Crystal & Space group & Theory & Remark & Enthalpy of formation [eV per atom] \\
\hline
W4ZnGeC2 & P-6m2 & GGA-PBEsol & - & 0.1 \\
Pb3Si4 & R-3m & r²SCAN & - & 0.4 \\
CaGa2P2O7 & R32 & GGA-PBEsol & - & -2.1 \\
NaMgAs & P4/nmm & GGA-PBEsol & - & -0.6 \\
BaNi2P4 & I4/mmm & HSE & doubtful: it includes the strain energy of another functional's geometry & -0.7 \\
Ga7P2N2Sb3 & R3m & SevenNet-l3i5 (machine-learned potential) & - & 0.0 \\
NaCuC2 & P4/mmm & r2SCAN+D4 & - & 0.3 \\
ZrTeSeCl2 & Cm & rVV10 & - & -1.3 \\
TaNb2Sb3 & Imm2 & SevenNet-l3i5+D3(BJ) (machine-learned potential) & - & -0.1 \\
RuBiSe & P21/c & r²SCAN & - & -0.3 \\
SnP3 (tin triphosphide) & Pmm2 & vdW-DF3-opt2 & - & 0.1 \\
Pd5Al & P4/mmm & MS1 & - & -0.4 \\
Na2SrSiO4 & I-42m & GGA-PBEsol & - & -2.5 \\
BaSrPd2As2 & P-3m1 & SCAN+rVV10 & - & -1.1 \\
HfTiVSi6 & Cm & r²SCAN & - & -0.3 \\
Ag3LuBr6 & R3 & PBEsol+D3 & - & -1.1 \\
Cd3ZnS2Te2 & P3m1 & HSE & - & -0.7 \\
MgScCuAg3 & R3m & r2SCAN-L & - & -0.1 \\
Sn4S5Te3 & P3m1 & r2SCAN+D3(BJ) & - & -0.4 \\
HfCrPt4 & Pmmm & r²SCAN & not the ground state; doubtful & -0.6 \\
Nb3MoS8 & R3m & r2SCAN+D3(BJ) & - & -1.2 \\
Ga4SnAs2Se & I-42m & vdW-DF-cx & - & -0.2 \\
Pd6In3Hf2Ga & Cmmm & SevenNet-l3i5 (machine-learned potential) & - & -0.6 \\
YNaSTe & R3m & optB86b-vdW & - & -1.6 \\